DFT results

Q: What does DFT-r2SCAN give for orthorhombic Pca2_1 HfO2:Y (6.25% of cation sites) with compensating vacancies on 1.56% and additional uncompensated vacancies on 3.12% of the O sites (0 GPa, Hf30Y2O61 quasirandom supercell, single configuration, single domain, 1-axis on the long axis, 3-axis on the polarization vector as defined from cubic fluorite) (remark: not checked against measurements; an electronic state is unsure)?
A: The piezoelectric strain constant d33 is -2.3 pm/V, the piezoelectric strain constant d31 is -2.6 pm/V, the piezoelectric strain constant d32 is -1.5 pm/V, the piezoelectric strain constant d15 is -2.6 pm/V, the piezoelectric strain constant d24 is 6.1 pm/V and the d33,f (clamped film, along c) is -3.64 pm/V.

Q: What does harmonic transition-state theory on rev-vdW-DF2 give for the reaction HCO* → CO* + H* on Si-terminated CoSi2(111) (remark: this method missed its lab check on barriers)?
A: The decadic logarithm of the forward rate coefficient in s⁻¹ at 200 °C is 4.2, the decadic logarithm of the forward rate coefficient in s⁻¹ at 300 °C is 5.9, the decadic logarithm of the forward rate coefficient in s⁻¹ at 400 °C is 7.1 and the log₁₀(k_−1/s⁻¹), reverse step, per site with θ = 1 for each reacting adsorbate, T = 300 °C is -0.6.

Task: estimate the rev-vdW-DF2//r2SCAN+rVV10 result for the reaction MoO2Cl2 → MoO2Cl* + Cl* at a full inhibitor layer of acetylacetone (enol) (bound by Hacac → C5H7O2* + ½ H2; 2.7 per nm²) on bare W(110) (1.48 nm² cell) (remark: not checked against measurements).
Answer: E(adsorbed products) − E(separated reactants) -2.08 eV

Q: What does rev-vdW-DF2 give for the elementary step *H2O + *O → 2 *OH over Pt(111) (remark: this method missed its lab check; the top lies below the separated reactants or products)?
A: The barrier height from the separately adsorbed reactants is 0.33 eV.

Q: What does one-shot HSE06 on r2SCAN+rVV10 orbitals and geometries give for a free-standing (210) slab of antipolar orthorhombic (Pbca) ZrO2 with 3 cation layers (10.1 x 5.3 x 5.1 Å reference cell for hkl, uncovered surfaces) (remark: this method missed its lab check; it may have no barrier to the lower form; only metastable; the k-mesh can miss a band edge)?
A: The bulk-referenced ionization potential on the side with the higher vacuum level is 7.02 eV and the IE from the bulk valence band edge (lower-E_vac face) is 6.76 eV.

Q: What does scalar-relativistic Hartree-Fock give for a pair of neutral Ga and Lu atoms in vacuum (collision: head-on, energy: CM frame, electronic state: lowest found) (remark: not checked against measurements)?
A: The distance of closest approach r_0 at E = 1 eV is 2.195 Å, the distance of closest approach r_0 at E = 3 eV is 2.019 Å, the distance of closest approach r_0 at E = 10 eV is 1.720 Å, the distance of closest approach r_0 at E = 30 eV is 1.416 Å, the distance of closest approach r_0 at E = 100 eV is 1.119 Å and the distance of closest approach r_0 at E = 300 eV is 0.875 Å.

Task: estimate the a mean-field microkinetic model on r2SCAN+rVV10//rev-vdW-DF2 (worse than guessing on published processes) result for thermal ALD of Ru on Ru(10-15) using Ru(acac)3 and HCOOH (doses: 10 Pa for 2 s then 100 Pa for 10 s, with 5 s purges, acac: acetylacetonate) (remark: this model missed its lab check; every site acts as a step edge in the model; the precursor already loosens a ligand as it lands; the model has no sink for the precursor's carbon, so any that stays limits growth; the window has gaps).
Answer: minimum temperature of the ALD window, scanned from 50 to 400 °C 150 °C

Task: estimate the rev-vdW-DF2 result for SiMe3(NHSiMe3) adsorbed on bare cubic TaN(100), distorted (coverage 0.65 per nm², reacted: split into SiC3H10N (on Ta) and SiC3H9 (on Ta), 1 Si-N bond opened) (remark: the same calculation in r2SCAN+rVV10 missed its lab check; the thin slab distorts; the surface is metastable, as it has a lower form; other products may be lower).
Answer: adsorption energy with surface reaction, referenced to the gas-phase molecule (exothermic negative) -1.72 eV

Q: What does PBE0-D3(BJ)/SMD//B3LYP-D4 with no outer waters give for the exchange reaction HF + [TaOF3(OH)(H2O)]⁻ ⇌ H2O + [TaF4(OH)2]⁻ in aq. solution (remark: not checked against measurements, and ωB97M-V/SMD's mean absolute error on binding constants is 8.1 log units)?
A: The logarithm of the equilibrium constant (log_10 K) at 25 °C is 9.9.

Q: What does HISS give for Ru on Hf's site in monoclinic HfO2 (P21/c) (net spin 2 μB at charge +2 and 3 μB at charge +1) (remark: a lower electronic state was found; such values missed their lab check)?
A: The ΔE_rel at q = +2, initial geometry q = +1 is 1.06 eV, the S_HR in charge state +2, from the geometry of charge state +1 is 26, the effective mode energy in charge state +2, one-dimensional +2/+1 configuration coordinate is 34 meV, the ΔE_rel at q = +1, initial geometry q = +2 is 1.66 eV, the S_HR in charge state +1, from the geometry of charge state +2 is 60 and the effective mode energy in charge state +1, one-dimensional +2/+1 configuration coordinate is 24 meV.

Q: What does rev-vdW-DF2//r2SCAN+rVV10 give for HfBr4 on dried a-SiO2, free OH density 1.4 × 10¹⁴ cm⁻², with strained, exposed Si (non-dissociative adsorption, θ = 0.69 nm⁻²) (remark: the same calculation in r2SCAN+rVV10 missed its lab check; one small patch, and a learned potential made the glass; the surface is metastable, as it has a lower form; at best metastable, as a reacted form is lower in r2SCAN+rVV10)?
A: The adsorption energy (negative if bound) is -0.97 eV.

Task: estimate the ωB97M-V//ωB97X-D3(BJ) result for the gas-phase ligand exchange HfF4 + SiH2Cl2 → HfHF3 + SiHCl2F.
Answer: κ_Eck at 100 °C for the highest-lying TS 1, κ_Eck at 200 °C for the highest-lying TS 1, κ_Eck at 300 °C for the highest-lying TS 1 and κ_Eck at 400 °C for the highest-lying TS 1

Task: estimate the HSE06 on r2SCAN geometries result for an In atom (neighbours O at 2.05, 2.09, 2.13, 2.13 and 2.22 Å; nearest metal Zn at 2.95 Å; 2.86 Å from the defect) at interstitial H (charge 0; as H on metal; nearest metals Zn at 1.7 Å, In at 1.9 Å, Ga at 2.8 Å, Zn at 2.8 Å and In at 2.9 Å) in InGaZnO4 (amorphous) (remark: a learned potential made the glass; the structure isn't a minimum in HSE06; this method's Ga and In couplings were 30 to 70% too small in two measured radicals; the isotropic part lacks core polarization; this form is never the stable one in HSE06).
Answer: isotropic hyperfine constant A_iso of ¹¹⁵In -29.2 MHz, ¹¹⁵In hyperfine coupling tensor principal component (smallest in magnitude) -28.8 MHz, ¹¹⁵In A-tensor principal value (middle by absolute value) -29.2 MHz and largest-magnitude eigenvalue of the In-115 hyperfine matrix -29.5 MHz

Q: What does rev-vdW-DF2 give for Ir(acac)3 adsorbed on Ir(111) precovered with 1.9 acac per nm² (1.61 nm² cell, acac: acetylacetonate)?
A: The net atoms-in-molecules (AIM) charge of the adsorbate is -0.02 e, the Δφ on adsorption is 0.00 eV and the highest harmonic vibrational frequency of the adsorbate is 3105 1/cm.

Q: What does RPBE ΔSCF on r2SCAN+rVV10 geometries give for a surface Ti atom (bonded to 5 N, and to Cl of the adsorbate; 0.1 Å below the adsorbate-free surface's top heavy atom; one of 3 alike) beside intact adsorbed SiHCl3 on clean TiN(100) (coverage 0.86 × 10¹⁴ cm⁻²) (remark: its lab check passed, but had no case like this; its calibration, in a metal, may not carry over; at best metastable, as a reacted form is lower)?
A: The titanium 2p3/2 electron binding energy below the Fermi level after calibration against a single experimental peak is 454.74 eV.

Q: What does HSE06-D3//r2SCAN+rVV10 give for SiMe2Cl2 adsorbed on Si(100)-(2×1), with one Cl on each dimer atom (non-dissociative adsorption, θ = 0.85 nm⁻²) (remark: not checked against measurements)?
A: The adsorption energy (negative if bound) is -0.36 eV.

Task: estimate the RPBE//rev-vdW-DF2 result for the surface reaction Si(CH3)(OC(CH3)(CHC(CH3)(O)))(ads) → SiOC(CH3)(CHC(CH3)(O))(ads) + CH3(ads) on Co(0001) (remark: not checked against measurements).
Answer: surface reaction energy ΔE, each adsorbate in its own cell 0.63 eV

Task: estimate the r2SCAN-D4//ωB97X-D3(BJ) result for the gas-phase dissociation HNEtMe → CH2NHMe + CH3 (parent molecule: ethylmethylamine) (remark: not checked against measurements).
Answer: BDE(0 K) 3.10 eV

Task: estimate the rev-vdW-DF2 result for the reaction Rh(acac)(cod)* → Rh(cyclo[CH2CH2CHCHCH2CHCHCH])(acac)* + H* on Rh(111) precovered with 2.5 CH3 per nm² (1.57 nm² cell, acac: acetylacetonate, cod: 1,5-cyclooctadiene) (remark: this method missed its lab check on clean surfaces' barriers; the layer rearranges into a higher form than its reference, and a lower one may exist; the search may have missed a lower arrangement of the layer).
Answer: activation barrier relative to the adsorbed reactant 0.88 eV

Task: estimate the RPBE//r2SCAN+rVV10 result for HCl-adsorbed hydroxylated hexagonal La2O3(0001) (6.7 HCl nm⁻², rearranged OH termination) (in-plane supercell area: 1.20 nm2) (remark: a rebuilt layer, which a real surface needn't reach).
Answer: modification-induced vacuum level shift, measured against the potential deep inside the slab 1.65 eV

Task: estimate the CCSD(T)//ωB97X-D3(BJ) result for the gas-phase dissociative electron attachment e⁻ + SnH2(NMe2) → SnH2 + NMe2⁻ (remark: not checked against measurements).
Answer: thermodynamic threshold energy at 0 K 1.10 eV

Task: estimate the harmonic transition-state theory on rev-vdW-DF2 result for the reaction Ti(CH3CH(CH3)O)4* → Ti(CH3CH(CH3)O)3* + CH3CH(CH3)O* on Al-terminated γ-TiAl(110) (remark: this method missed its lab check on barriers).
Answer: decadic logarithm of the forward rate coefficient in s⁻¹ at 200 °C 5.1, decadic logarithm of the forward rate coefficient in s⁻¹ at 300 °C 6.6, decadic logarithm of the forward rate coefficient in s⁻¹ at 400 °C 7.7, log₁₀(k_−1/s⁻¹), reverse step, per site with θ = 1 for each reacting adsorbate, T = 300 °C 5.4 and log10 of the reaction probability per gas-surface collision at 300 °C 0.0

Q: What does scalar-relativistic r2SCAN give for a pair of neutral Cu and Sr atoms in vacuum (screened-to-unscreened ratio of the internuclear potential, for the lowest state found) (remark: not checked against measurements)?
A: The φ(r = 1.2 Å) is 0.00345, the φ(r = 1.3 Å) is 0.00238, the φ(r = 1.4 Å) is 0.00163, the φ(r = 1.5 Å) is 0.00111, the φ(r = 1.6 Å) is 0.000752 and the φ(r = 1.8 Å) is 0.000297.

Task: estimate the r2SCAN+rVV10 result for Sc:Hf0.5Zr0.5O2 in the non-polar Pbcn phase, with Sc on 6.25% of cation sites and compensating V_O on 1.56% of O sites (stress-free, Hf15Zr15Sc2O63 SQS supercell, one configuration) (remark: not checked against measurements).
Answer: shortest lattice parameter of the pseudocubic cell 4.970 Å, intermediate edge length of the pseudocubic cell 5.198 Å and longest pseudocubic lattice parameter 5.646 Å